formula	symmetry	method	result
SnAlTh4	I422	r²SCAN	Drude plasma frequency calculated with r2SCAN 3.97 eV; electrical resistivity of a square nanowire 8 nm wide at 300 K (r2SCAN) 37.2 μΩ cm; phonon contribution to the resistivity at 77 K (Ziman formula, r2SCAN meta-GGA) 8.32 μΩ cm; phonon-limited TCR at 300 K 0.34 % per K; τ_Drude (300 K, r2SCAN) 7.9 fs; r2SCAN electrical resistivity anisotropy ratio (max/min) 1.86
ScMg4PS4	Pm	r²SCAN	conduction-band effective mass 0.23 m_e